* Si0.5Ge0.5(100)-(2×1):H surface (initially one H per dimer atom) with HF added at a coverage of 2.4 nm⁻², recoil ejection of SiH2 from the surface, kick along the outward normal to the group SiH2 as a whole, which has 2 Si-Ge bonds to the surface and whose Si lies 2.95 Å below the highest atom, 1.22 nm² cell at 0 K: r2SCAN (remark: Bader's method divides the host's own bonds unreliably) Bader charge on the kicked Si atom before the kick 1.49 e, mean partial charge from Bader analysis on the germanium attached to it before momentum transfer -0.23 e